Simulation summary

When tetragonal AcLi$_2$BS$_4$ (space group I$\bar{4}$2m) is calculated with PBEsol, the mean electronic relative permittivity is 5.951, the long-wavelength refractive index (mean over directions) is 2.439 and the birefringence (extraordinary less ordinary index) is 0.051. When monoclinic Pt$_2$Na$_2$P$_2$S$_7$O (space group Cm) is calculated with r²SCAN, the mean electronic relative permittivity is 4.698 and the long-wavelength refractive index (mean over directions) is 2.167.